At the PBEsol level, LaSeO3H (P21/m) shows a me* of 2.17 m₀.
At the r2SCAN level, Ti2HfSiC4 (P3m1) shows a me* of 0.67 m₀.
At the MGGAC level, ZnCdMg2O4 (R3m) shows a me* of 0.31 m₀.
According to mBJ, SrZrRhAl (F-43m) has a me* of 0.24 m₀.
According to PBEsol, SrBa2O3 (Immm) has a me* of 0.50 m₀.
According to HSE06, CsGaTe2 (P42/m) has a me* of 0.57 m₀.
According to mBJ, CuAgHgSiTe4 (I-4) has a me* of 0.09 m₀.
At the mBEEF level, HgBa2SOBr2 (Cm) shows a me* of 0.73 m₀.
According to HSE12, tungsten triselenide (Pbcm) has a me* of 0.32 m₀.
At the r2SCAN level, Zn4Cd2S3Se3 (P3m1) shows a me* of 0.15 m₀.
At the HSE06 level, sodium bismuth fluoride (I41/amd) shows a me* of 1.05 m₀.
At the PBEsol+D3 level, GaAg2BSe4 (I-4) shows a me* of 0.11 m₀.